First-principles data

V₃MoN₄ in #115 by r2SCAN => net spin moment 0.00 μB per atom
tolovkite (IrSbS) by r2SCAN+D4 => net spin moment 0.00 μB per atom
chalcopyrite BeSnAs₂ in #122 by r2SCAN => net spin moment 0.00 μB per atom
CuHgZnAlS₄ in #82 by r2SCAN+rVV10 => net spin moment 0.00 μB per atom
B₂AsP in #112 by HSE06 => net spin moment 0.00 μB per atom
Cs₄Sn₂Br₃Cl₉ in #99 by r2SCAN => net spin moment 0.00 μB per atom
CaCeN2 in I41/amd by r2SCAN => net spin moment 0.00 μB per atom
ErCoSb in F-43m by PBEsol (remark: 4f moments left out) => net spin moment 0.23 μB per atom
PtSiS in R3m by r2SCAN+D4 => net spin moment 0.00 μB per atom
SrHg₂Bi₂ in #141 by r2SCAN => net spin moment 0.00 μB per atom
Os4Te3Se5 in R3 by r2SCAN+rVV10 => net spin moment 0.00 μB per atom
YBi₂AlO₆ in #146 by r2SCAN => net spin moment 0.00 μB per atom
Ni₃Pd₄ in #12 by r2SCAN => net spin moment 0.56 μB per atom
NbV3O4(PO4)4 in P4 by r2SCAN+U => net spin moment 0.00 μB per atom
Mn₂CoIr₆Ga₂Ge in #71 by r2SCAN => net spin moment 0.93 μB per atom
CaSnTeSe in #129 by r2SCAN+rVV10 => net spin moment 0.00 μB per atom
wurtz-stannite Li₂CdGeO₄ by HSE06 => net spin moment 0.00 μB per atom
Ba₂ZrNbO₆ in #225 by r2SCAN => net spin moment 0.00 μB per atom
Mo₃C₂ in #12 by LDA => net spin moment 0.00 μB per atom
CsRb₃Mg₂I₈ in #6 by r2SCAN+rVV10 => net spin moment 0.00 μB per atom
Pd₄Cu₃H₃ in #107 by r2SCAN+rVV10 => net spin moment 0.00 μB per atom
skippenite (Bi₂TeSe₂) in #166 by r2SCAN => net spin moment 0.00 μB per atom
theta-Ni2Si in P63/mmc by r2SCAN => net spin moment 0.00 μB per atom
Ta₃O₆(BO₃) in #74 by HSE06 => net spin moment 0.00 μB per atom
PdPo₇O₁₆ in #1 by r2SCAN => net spin moment 0.00 μB per atom
NaCo₂As₂ in #139 by r2SCAN => net spin moment 0.00 μB per atom
Li3Ti4Ir4CuSi4 in P-43m by r2SCAN => net spin moment 0.00 μB per atom
LiInSb₄ in #22 by r2SCAN+rVV10 => net spin moment 0.00 μB per atom
CaVO₃ in #62 by r2SCAN+U (remark: the magnetic order is undecided) => net spin moment 0.20 μB per atom
Ba₂RuO₅ in #107 by r2SCAN => net spin moment 0.00 μB per atom
CuCd₂GaTe₄ in #82 by r2SCAN+rVV10 => net spin moment 0.00 μB per atom
CaNd3Te4 in Pm-3m by r2SCAN (remark: 4f moments left out) => net spin moment 0.00 μB per atom